Computed values

compound, space group, system, theory, E_surf [J/m²]
PrGaO3, R-3c, (02-21) surface, r2SCAN, 1.4
MgMnTiO₄, "Imma, No. 74", (110) facet, r2SCAN, 0.9
Ca2Ni3Si5, Ibam, "(021) surface, no spin", r2SCAN, 1.3
Ag₂GaTe₃, "Cc, No. 9", (111̄) facet, r²SCAN+rVV10, 0.4
ordered MgTe₀.₇₅Se₀.₂₅, "P4̄m2, No. 115", (113) facet, r²SCAN+rVV10, 0.6
In₃VO₆, "R3̄, No. 148", (213̄1) facet, r2SCAN, 1.1
CaSb4Te7, P-3m1, (10-12) surface, r²SCAN+rVV10, 0.5
Ni₅GeO₄(BO₃)₂, "Pnma, No. 62", (001) facet, r²SCAN+U, 1.8